{"compound": "tetragonal Li2GdTmF8", "space_group": "I-4, No. 82", "method": "r²SCAN", "net magnetic moment excluding Tm 4f moments [μB per formula unit]": 7, "magnetisation without the thulium 4f contribution [T]": 0.57}